First-principles data

r2SCAN on HSE06 geometries gives the B_Ge–H_i pair in zinc-blende SiGe [F-43m, No. 216] (an ordered alloy, charge -1, spin 1/2, about C3v symmetry, nucleus: H with 1 B at 1.32 Å and 1 Si at 1.75 Å, part of the defect, 1.75 Å from the atom with the most spin) (remark: this charge is never the stable one; probably depends on the cell's size) a ¹H Fermi contact coupling of -34.8 MHz, a T(¹H) (A∥ = A_iso + 2T) of 13.8 MHz and a Voronoi spin population of the atom of 0.064 electrons.
DD-PBE0 on HSE06 geometries predicts that the H_i–O_i pair in m-HfO2 (charge 0, spin 1/2, about C1 symmetry, nucleus: H with 1 O at 0.97 Å and 1 Hf at 2.52 Å, part of the defect, 2.28 Å from the atom with the most spin) (remark: this charge is never the stable one) has a ¹H Fermi contact coupling of -18.0 MHz, a T(¹H) (A∥ = A_iso + 2T) of 13.9 MHz and a Voronoi spin population of the atom of 0.002 electrons.
PBEsol on HSE06 geometries gives the Ge_Si–H_i pair in Si-I (charge 0, spin 1/2, about C3v symmetry, nucleus: H with 1 Si at 1.58 Å and 1 Ge at 1.71 Å, part of the defect, 1.71 Å from the atom with the most spin) (remark: this charge is never the stable one; probably depends on the cell's size) a ¹H Fermi contact coupling of -14.6 MHz, a T(¹H) (A∥ = A_iso + 2T) of 6.75 MHz and a Voronoi spin population of the atom of 0.048 electrons.
PBEsol on HSE06 geometries gives B on Si's site next to interstitial H in Si2N2O [Cmc21] (charge -1, spin 1/2, about C1 symmetry, nucleus: H with 2 O at 2.29 to 2.49 Å and 2 N at 2.59 to 2.63 Å, part of the defect and with the most spin) (remark: this charge is never the stable one) a ¹H Fermi contact coupling of 1310 MHz, a T(¹H) (A∥ = A_iso + 2T) of -1.54 MHz and a Voronoi spin population of the atom of 0.819 electrons.
DD-PBE0 on HSE06 geometries gives interstitial H next to interstitial O in β-Si3N4 [P63/m] (charge 0, spin 1/2, about C1 symmetry, nucleus: H with 1 O at 0.97 Å, part of the defect, 0.97 Å from the atom with the most spin) (remark: this charge is never the stable one) a ¹H Fermi contact coupling of -44.9 MHz, a T(¹H) (A∥ = A_iso + 2T) of 32.0 MHz and a Voronoi spin population of the atom of 0.020 electrons.
DD-PBE0 on HSE06 geometries predicts that the Si_C–H_i pair in 4H-SiC (4H polytype, charge 0, spin 1/2, on the hexagonal site of C, about Cs symmetry, nucleus: H with 2 Si at 1.66 to 1.84 Å, part of the defect and with the most spin) (remark: this charge is never the stable one) has a ¹H Fermi contact coupling of 471 MHz, a T(¹H) (A∥ = A_iso + 2T) of 2.96 MHz and a Voronoi spin population of the atom of 0.247 electrons.
DD-PBE0 on HSE06 geometries gives the Si_Al–H_i pair in α-Al2O3 [R-3c, No. 167] (charge -1, spin 1/2, about C3 symmetry, nucleus: H with 1 Si at 1.41 Å and 1 Al at 1.77 Å, part of the defect, 1.41 Å from the atom with the most spin) a ¹H Fermi contact coupling of 11.2 MHz, a T(¹H) (A∥ = A_iso + 2T) of 4.62 MHz and a Voronoi spin population of the atom of 0.005 electrons.
DD-PBE0 on HSE06 geometries predicts that the N_O–H_i pair in alpha-quartz SiO2 (charge -1, spin 1/2, about C1 symmetry, nucleus: H with 1 N at 1.08 Å, part of the defect and with the most spin) (remark: this charge is never the stable one) has a ¹H Fermi contact coupling of 6.42 MHz, a T(¹H) (A∥ = A_iso + 2T) of 28.2 MHz and a Voronoi spin population of the atom of 0.286 electrons.
HSE06 gives interstitial H next to interstitial O in InGaZnO4 [P2/m] (Ga and Zn ordered in rows, charge 0, spin 1/2, about C1 symmetry, nucleus: H with 1 O at 0.97 Å, part of the defect, 2.7 Å from the atom with the most spin) (remark: this charge is never the stable one) a ¹H Fermi contact coupling of -9.39 MHz, a T(¹H) (A∥ = A_iso + 2T) of 7.84 MHz, a Voronoi spin population of the atom of 0.003 electrons, a net s-electron spin within the atom's projector augmented-wave sphere of -0.002 electrons and a p contribution to the site's PAW-sphere spin magnetisation of 0.001 electrons.
r2SCAN on HSE06 geometries predicts that the H_i–O_i pair in bixbyite In2O3 (charge 0, spin 1/2, about C1 symmetry, nucleus: H with 1 O at 0.98 Å, part of the defect, 3.44 Å from the atom with the most spin) (remark: this charge is never the stable one) has a ¹H Fermi contact coupling of 0.75 MHz, a T(¹H) (A∥ = A_iso + 2T) of 1.67 MHz and a Voronoi spin population of the atom of 0.001 electrons.
r2SCAN on HSE06 geometries predicts that the V_O–H_i pair in monoclinic HfZrO4 [Pc, No. 7] (polar orthorhombic phase, Hf and Zr in alternate (001) planes, charge -2, spin 1/2, on the O site with 1 Hf and 2 Zr at a mean 2.11 Å, about C1 symmetry, nucleus: H with 2 Zr at 1.99 to 2.10 Å and 1 Hf at 2.02 Å, part of the defect, 1.99 Å from the atom with the most spin) has a ¹H Fermi contact coupling of -22.7 MHz, a T(¹H) (A∥ = A_iso + 2T) of 8.77 MHz and a Voronoi spin population of the atom of 0.113 electrons.
PBEsol on HSE06 geometries predicts that the N_O–H_i pair in monoclinic ZrO2 [P2_1/c, No. 14] (charge +1, spin 1/2, on the O site with 3 Zr at a mean 2.09 Å, about C1 symmetry, nucleus: H with 1 N at 1.03 Å and 2 Zr at 2.38 to 2.45 Å, part of the defect, 1.03 Å from the atom with the most spin) (remark: this charge is never the stable one) has a ¹H Fermi contact coupling of -32.5 MHz, a T(¹H) (A∥ = A_iso + 2T) of 22.4 MHz and a Voronoi spin population of the atom of 0.038 electrons.
DD-PBE0 on HSE06 geometries predicts that the Mg_Ga–H_i pair in monoclinic Ga2O3 (charge +1, spin 1/2, on the Ga site with 6 O at a mean 2.00 Å, about C1 symmetry, nucleus: H with 1 O at 0.98 Å, part of the defect, 3.62 Å from the atom with the most spin) has a ¹H Fermi contact coupling of -0.05 MHz, a T(¹H) (A∥ = A_iso + 2T) of 1.42 MHz and a Voronoi spin population of the atom of 0.000 electrons.
HSE06 predicts that the point defect H_i in cubic Y2O3 [Ia-3, No. 206] (charge 0, spin 1/2, about C3 symmetry, nucleus: H with 6 O at 2.43 to 2.51 Å and 4 Y at 2.44 to 2.48 Å, part of the defect and with the most spin) (remark: this charge is never the stable one) has a ¹H Fermi contact coupling of 1135 MHz, a T(¹H) (A∥ = A_iso + 2T) of 0.85 MHz, a Voronoi spin population of the atom of 0.625 electrons and a net s-electron spin within the atom's projector augmented-wave sphere of 0.303 electrons.
HSE06 gives interstitial H in MgO [Fm-3m] (charge 0, spin 1/2, about Td symmetry, nucleus: H with 4 Mg at 1.86 to 1.87 Å and 4 O at 1.92 to 1.93 Å, part of the defect and with the most spin) (remark: this charge is never the stable one) a ¹H Fermi contact coupling of 1211 MHz, a T(¹H) (A∥ = A_iso + 2T) of 0.00 MHz, a Voronoi spin population of the atom of 0.508 electrons, a net s-electron spin within the atom's projector augmented-wave sphere of 0.310 electrons and a p contribution to the site's PAW-sphere spin magnetisation of 0.001 electrons.
r2SCAN on HSE06 geometries predicts that the V_Zn–H_i pair in wurtzite ZnO [P6_3mc, No. 186] (charge 0, spin 1/2, about C1 symmetry, nucleus: H with 1 O at 0.98 Å, part of the defect, 2.83 Å from the atom with the most spin) has a ¹H Fermi contact coupling of -0.07 MHz, a T(¹H) (A∥ = A_iso + 2T) of 1.68 MHz and a Voronoi spin population of the atom of -0.002 electrons.
DD-PBE0 on HSE06 geometries predicts that the V_C–H_i pair in cubic C [Fd-3m, No. 227] (charge -2, spin 1/2, about Cs symmetry, nucleus: H with 1 C at 1.10 Å, part of the defect, 1.96 Å from the atom with the most spin) has a ¹H Fermi contact coupling of 0.35 MHz, a T(¹H) (A∥ = A_iso + 2T) of -7.17 MHz and a Voronoi spin population of the atom of 0.045 electrons.
DD-PBE0 on HSE06 geometries gives the point defect H_i in h-BN [P6_3/mmc, No. 194] (at the measured lattice, charge 0, spin 1/2, about C3v symmetry, nucleus: H with 1 B at 1.37 Å, part of the defect and with the most spin) (remark: this charge is never the stable one) a ¹H Fermi contact coupling of 973 MHz, a T(¹H) (A∥ = A_iso + 2T) of 7.46 MHz and a Voronoi spin population of the atom of 0.440 electrons.
HSE06 gives the V_O–H_i pair in hexagonal La2O3 [P-3m1, No. 164] (charge -2, spin 3/2, on the O site with 4 La at a mean 2.39 Å, about C3v symmetry, nucleus: H with 4 La at 2.33 to 2.44 Å, part of the defect, 3.63 Å from the atom with the most spin) (remark: the ground state is unsure) a ¹H Fermi contact coupling of -6.15 MHz, a T(¹H) (A∥ = A_iso + 2T) of 1.87 MHz, a Voronoi spin population of the atom of 0.320 electrons, a net s-electron spin within the atom's projector augmented-wave sphere of -0.005 electrons and a p contribution to the site's PAW-sphere spin magnetisation of 0.002 electrons.
HSE06 gives the V_Sr–H_i pair in tetragonal SrTiO3 [I4/mcm, No. 140] (charge 0, spin 1/2, about C1 symmetry, nucleus: H with 1 O at 0.97 Å, part of the defect, 3.6 Å from the atom with the most spin) (remark: this charge is never the stable one; some of the distortion may be the host's own) a ¹H Fermi contact coupling of 0.00 MHz, a T(¹H) (A∥ = A_iso + 2T) of 1.48 MHz and a Voronoi spin population of the atom of 0.000 electrons.
r2SCAN on HSE06 geometries predicts that the V_Sn–H_i pair in tetragonal rutile SnO2 (charge -2, spin 1/2, about C1 symmetry, nucleus: H with 1 O at 0.98 Å, part of the defect, 3.44 Å from the atom with the most spin) has a ¹H Fermi contact coupling of 0.01 MHz, a T(¹H) (A∥ = A_iso + 2T) of 1.72 MHz and a Voronoi spin population of the atom of 0.000 electrons.
PBEsol on HSE06 geometries gives the V_Ga–H_i pair in cubic GaAs (charge 0, spin 1, about Cs symmetry, nucleus: H with 1 As at 1.51 Å, part of the defect, 2.95 Å from the atom with the most spin) (remark: the ground state is unsure; not a gapped ground state in this method) a ¹H Fermi contact coupling of 1.76 MHz, a T(¹H) (A∥ = A_iso + 2T) of 0.52 MHz and a Voronoi spin population of the atom of 0.027 electrons.
HSE06 predicts that C on N's site next to interstitial H in wurtzite AlN [P63mc] (charge -1, spin 1/2, about Cs symmetry, nucleus: H with 1 C at 1.76 Å and 1 Al at 1.80 Å, part of the defect and with the most spin) (remark: this charge is never the stable one) has a ¹H Fermi contact coupling of 698 MHz, a T(¹H) (A∥ = A_iso + 2T) of 6.12 MHz, a Voronoi spin population of the atom of 0.395 electrons, a net s-electron spin within the atom's projector augmented-wave sphere of 0.181 electrons and a p contribution to the site's PAW-sphere spin magnetisation of 0.005 electrons.
PBEsol on HSE06 geometries predicts that interstitial H next to interstitial H in rutile TiO2 [P42/mnm] (charge 0, spin 1, about C1 symmetry, nucleus: H with 1 O at 0.98 Å and 1 Ti at 2.38 Å, part of the defect, 4.92 Å from the atom with the most spin) has a ¹H Fermi contact coupling of 0.01 MHz, a T(¹H) (A∥ = A_iso + 2T) of 0.74 MHz and a Voronoi spin population of the atom of 0.000 electrons.